DFT results

## GaMe3 adsorbed on bare α-Al2O3(0001), coverage 0.73 per nm², reacted: split into GaCH3 (on O) and 2 × CH3 (on Al), 2 Ga-C bonds opened
rev-vdW-DF2//r2SCAN+rVV10 results
remark: not checked against measurements; other products may be lower
reactive adsorption energy from the gas (negative if exothermic): -2.70 eV

## gas-phase reaction HfCp2Cl2 + cyclo[NHSiH2NHSiH2] → Hf(cyclo[NSiH2NHSiH2])CpCl2 + CpH, second reactant: a molecular model of a silazane ring of two Si; surface modeled: silicon nitride
transition-state theory with Eckart tunneling on r2SCAN-D4//ωB97X-D3(BJ) results
remark: not checked against measurements; a structure keeps a stray imaginary mode
log10 of the rate constant in cm³ molecule⁻¹ s⁻¹ (100 °C, high-pressure limit): -29.8
log10 of the rate constant in cm³ molecule⁻¹ s⁻¹ (200 °C, high-pressure limit): -26.8
log10 of the rate constant in cm³ molecule⁻¹ s⁻¹ (300 °C, high-pressure limit): -24.9
log10 of the rate constant in cm³ molecule⁻¹ s⁻¹ (400 °C, high-pressure limit): -23.4

## isolated neutral He–Ar diatomic system, state: lowest found, energy reference: free atoms
scalar-relativistic Hartree-Fock results
remark: the same calculation in r2SCAN missed its lab check on noble gases' repulsion below 80 eV
interaction energy (0.6 Å apart): 78.11 eV
interaction energy (0.7 Å apart): 50.78 eV
interaction energy (0.8 Å apart): 36.04 eV
interaction energy (0.9 Å apart): 27.44 eV
interaction energy (1 Å apart): 20.89 eV
interaction energy (1.1 Å apart): 15.60 eV

## diffusion of the pair of substitutional Ge and a vacancy on Si sites along the Σ5 (310)[001] symmetric tilt grain boundary in diamond-cubic Si, defect charge state 0
DFT-HSE06 results
remark: not checked against measurements; not relaxed in its magnetic state
segregation energy from the same defect in bulk Si (negative if bound): -1.82 eV

## unsupported (011) nanosheet comprising 8 cationic layers of orthorhombic Pca21-Hf0.5Zr0.5O2, P ∥ c, alternating Hf/Zr planes, 1 × (OH⁻ on the P+ face, H⁺ on the P− face) adsorbed per 37 Å²
r2SCAN+rVV10 results
remark: not checked against measurements
surface energy (mean of both faces, relative to the crystal and free H2O at 0 K): 1.4 J/m2
energy relative to the bulk monoclinic (P21/c) phase and free H2O at 0 K: 446.7 meV per cation
energy of the crystal that it was cut from relative to the bulk monoclinic (P21/c) phase: 38.7 meV per cation

## bixbyite diindium trioxide (space group Ia-3, #206), interstitial K diffusion, path: the lowest for long-range travel, charge +1
DFT-r2SCAN results
remark: a rival form or path lies close; not checked against measurements
migration volume (positive if pressure raises the barrier): 3.3 Å³
slope of the migration barrier with tensile biaxial strain in the (001) plane (minimum over orientations): -117 meV/%
slope of the migration barrier with tensile biaxial strain in the (001) plane (maximum over orientations): 22 meV/%
slope of the migration barrier with tensile strain under uniaxial stress along [110] (minimum over orientations): -40 meV/%
slope of the migration barrier with tensile strain under uniaxial stress along [110] (maximum over orientations): 40 meV/%

## Pb2ZrTiO6 (space group R3m), Mo on Zr's site, with the pure elements as reservoirs
r2SCAN with HSE06 band edges results
remark: not checked against measurements
formation energy with Fermi level in mid gap: 4.05 eV
most stable charge with Fermi level in mid gap: 2 e

## cubic yttrium sesquioxide, O interstitial (O_i), charge +1, spin 1/2, about C1 symmetry, nucleus: O with 4 Y at 2.26 to 2.35 Å, 2.85 Å from the atom with the most spin
r2SCAN on HSE06 geometries results
quadrupole coupling eQVzz/h of ¹⁷O: 0.71 MHz
net spin on the atom (in its Voronoi cell): 0.045 electrons